Simulation summary

pristine tungsten (110) substrate, surface W atom (bonded to H and 10 W; level with the adsorbate-free surface's top heavy atom; one of 6 alike) beside reacted GeH4 (split into GeH (on W) and 3 × H (on W)), surface concentration Γ = 0.88 nm⁻² | PBEsol ΔSCF on r2SCAN+rVV10 geometries (remark: its lab check passed, but had no case like this; other products may be lower) | core-level W 4f7/2 binding energy (from the Fermi level, calibrated to one measured line) 31.20 eV | core-level W 4f7/2 binding-energy shift (relative to the substrate's own line) -0.19 eV